conversion of the ring substituent CH(CH3)2 to C(CH3)2 in adsorbed cyclo[C(CH(CH3)2)CH(O)CHC(CH2)CHCH], with release of H* onto Ru(0001) / harmonic transition-state theory on r²SCAN+rVV10//rev-vdW-DF2 (remark: the same calculation in rev-vdW-DF2 missed its lab check on barriers) / log10 of the forward rate coefficient in s⁻¹ at 200 °C 6.1 / log10 of the forward rate coefficient in s⁻¹ at 300 °C 7.3 / log10 of the forward rate coefficient in s⁻¹ at 400 °C 8.2 / log10(k_rev/s⁻¹) at 300 °C, per site at unit coverages 5.8
the reaction CO* → C* + O* on Mo(110) precovered with 7.1 CO per nm², 1.12 nm² cell / harmonic transition-state theory on RPBE//rev-vdW-DF2 (remark: the barrier may be too high, as the path starts above the reactants' lowest state) / log10 of the forward rate coefficient in s⁻¹ at 200 °C -2.6 / log10 of the forward rate coefficient in s⁻¹ at 300 °C -0.1 / log10 of the forward rate coefficient in s⁻¹ at 400 °C 1.7
CCHCHCCHCHCH2CO* + O* -> CCHCHCCHCHCHCO* + OH* on Rh (211) / harmonic transition-state theory on optB88-vdW//rev-vdW-DF2 (remark: the same calculation in rev-vdW-DF2 missed its lab check on barriers) / 200 °C forward rate constant per site at unit coverages, log10(k/s⁻¹) -1.0 / 300 °C forward rate constant per site at unit coverages, log10(k/s⁻¹) 1.5 / 400 °C forward rate constant per site at unit coverages, log10(k/s⁻¹) 3.2 / log10(k_rev/s⁻¹) at 300 °C, per site at unit coverages 0.0
loss of one F atom from adsorbed BF2 to the Ir(111) surface, leaving BF* and F* / harmonic transition-state theory on optB88-vdW//rev-vdW-DF2 (remark: the same calculation in rev-vdW-DF2 missed its lab check on barriers) / log10 of the forward rate coefficient in s⁻¹ at 200 °C 1.7 / log10 of the forward rate coefficient in s⁻¹ at 300 °C 3.5 / log10 of the forward rate coefficient in s⁻¹ at 400 °C 4.8 / log10(k_rev/s⁻¹) at 300 °C, per site at unit coverages 10.3